{"compound": "L12 PdCu3", "method": "PBE", "bulk modulus B0 [GPa]": 147}
{"compound": "ZnTe", "space_group": "F-43m", "method": "PET-MAD-S 1.6 (machine-learned potential)", "bulk modulus B0 [GPa]": 47, "lab value": "bulk modulus = 51 GPa (cubic ZnS type, mean cation polyhedral modulus, equals crystal's by symmetry)"}
{"compound": "AlSb", "space_group": "F-43m", "method": "LDA", "bulk modulus B0 [GPa]": 57, "lab value": "bulk modulus = 58 GPa (zincblende)"}
{"compound": "In2AlGaSb3As", "space_group": "Amm2", "method": "PBEsol", "bulk modulus B0 [GPa]": 50}